DFT results

At the MACE-MPA-0 (machine-learned potential) level, Nb3B2 (P4/mbm) shows a mean atomic volume of 12.8 Å³/atom.

According to optB86b-vdW, FrCsAt2 (No. 123) has a mean atomic volume of 50.9 Å³/atom.